- TiFeCoGe (F-43m): the study of a magnetic slab (r²SCAN) surface enhancement of the magnetic moment of the most magnetic element 0.81 μ_B
- hexagonal GeSb4Te7 (P-3m1), C interstitial: r²SCAN+rVV10, against HSE06's band edges donor transition level below the conduction band minimum 0.49 eV, deepest defect level measured from the nearest band edge 0.01 eV
- Ti8NiCu3 (P4/mmm): DFT (r2SCAN) formation energy per atom -0.2 eV per atom
- CaBiTaO5 (Pbca), (021) surface: DFT (r2SCAN) specific surface energy 0.7 J/m2
- Sr4CdO5 (R-3m): DFT (r2SCAN) V/N 16 Å3/atom
- LiNbO3-type ZnSnO3 (R3c): DFT (r2SCAN) energy of the self-trapped hole level above the valence band maximum 1.02 eV, stabilisation energy of the self-trapped hole relative to the delocalised hole 0.37 eV, O-centered hole polaron level depth 0.00 eV
- Cd2V2O7 (C2/m): DFT (r2SCAN) formation energy per atom -2.2 eV per atom
- ZnZrNb2O8 (P2): hybrid DFT (HSE06) calculated energy gap 4.5 eV
- Na3Ca2SbS6 (C2/m), (10-1) surface: DFT (r2SCAN) specific surface energy 0.4 J/m2
- InGaAl2O6 (C2/c): DFT (r2SCAN) formation energy per atom -2.5 eV per atom
- monoclinic Ag2Mo2O7 (P2_1/c), (10-2) surface: DFT (r2SCAN) specific surface energy 0.4 J/m2
- ScNi2Ge (Fm-3m): DFT (r2SCAN) density ρ 7.34 g/cm^3, E_compound − E_competing phases 120 meV per atom, cohesive energy per atom 4.83 eV per atom, D(E_F) 0.54 per eV per atom
- ZnTi3N2 (P6_3/mmc), (20-23) surface: DFT (r2SCAN) specific surface energy 2.0 J/m2
- Sc7Ni3 (P6_3mc): DFT (r2SCAN) formation energy per atom -0.3 eV per atom
- La7Ga16MoO36 (Cm): DFT (r2SCAN) formation energy per atom -2.5 eV per atom
- KBS2 (R-3c): an optimally tuned hybrid calculated energy gap 5.0 eV